CaAuAl [Pnma, no. 62] by r2SCAN → formation energy per atom -0.76 eV atom⁻¹
C4H9As7 [P2_1/m, no. 11] by optB88-vdW (remark: doubtful: it includes the strain energy of another functional's geometry) → formation energy per atom 0.29 eV atom⁻¹
C2N4O4Se3 [C2/c, no. 15] by r2SCAN (remark: doubtful: it includes the strain energy of another functional's geometry) → formation energy per atom 0.37 eV atom⁻¹
Nb4Ir3Pt [P2/m] by PET-MAD-S 1.6 (machine-learned potential) → formation energy per atom -0.61 eV atom⁻¹
InBiSe2 [Cm, no. 8] by r2SCAN → formation energy per atom -0.41 eV atom⁻¹
CeZnPb [P6_3/mmc, no. 194] by SevenNet-l3i5 (machine-learned potential) → formation energy per atom -0.29 eV atom⁻¹
Ga4Al3As7 [R3, no. 146] by PBEsol → formation energy per atom -0.36 eV atom⁻¹
niobium oxydibromide (NbOBr2) [C2/m, no. 12] by SCAN+rVV10 → formation energy per atom -1.92 eV atom⁻¹
Hf2ZrS5Se [P3m1] by PET-OMAD-S+D3(BJ) (machine-learned potential) → formation energy per atom -1.64 eV atom⁻¹
K2CuAuCl6 [I4/mmm, no. 139] by LDA → formation energy per atom -1.23 eV atom⁻¹
Ti3Nb3Ge2Si [P-62m, no. 189] by SevenNet-0 (machine-learned potential) → formation energy per atom -0.62 eV atom⁻¹
BeMnO2 [I-42d, no. 122] by r2SCAN (remark: not the ground state) → formation energy per atom -2.36 eV atom⁻¹
Sc3Sb2Bi [P6_3/mmc, no. 194] by MACE-MPA-0 (machine-learned potential) → formation energy per atom -0.86 eV atom⁻¹
Rh3Ni3Ru2Al8 [P4mm, no. 99] by r²SCAN+rVV10 → formation energy per atom -0.89 eV atom⁻¹
Mg2CdSe2Te [Cmc2_1, no. 36] by LAK (remark: doubtful: it includes the strain energy of another functional's geometry) → formation energy per atom -1.10 eV atom⁻¹
Sn2Ge5S7 [R-3m, no. 166] by LDA → formation energy per atom -0.54 eV atom⁻¹
ZrMoS2Te2 [P-6m2, no. 187] by LDA (remark: doubtful: it includes the strain energy of another functional's geometry) → formation energy per atom -0.91 eV atom⁻¹
Rb2LiNiF6 [Fm-3m, no. 225] by PBEsol → formation energy per atom -2.40 eV atom⁻¹
Cd2OSe [P4/nmm] by PBEsol → formation energy per atom -0.71 eV atom⁻¹
HfZrS2Se2 [P1, no. 1] by N12 (remark: doubtful: it includes the strain energy of another functional's geometry) → formation energy per atom -1.35 eV atom⁻¹
TaIr3 [I4/mmm, no. 139] by RPA@r²SCAN (remark: doubtful: it includes the strain energy of another functional's geometry) → formation energy per atom -0.66 eV atom⁻¹
CrPt7 [I4/mmm, no. 139] by MACE-MPA-0 (machine-learned potential) → formation energy per atom -0.14 eV atom⁻¹
Hf3Ni4Zn2 [C2/m, no. 12] by AM05 (remark: doubtful: it includes the strain energy of another functional's geometry) → formation energy per atom -0.39 eV atom⁻¹
Pd2ZrPb3 [Fmm2, no. 42] by PET-OMAD-S (machine-learned potential) → formation energy per atom -0.21 eV atom⁻¹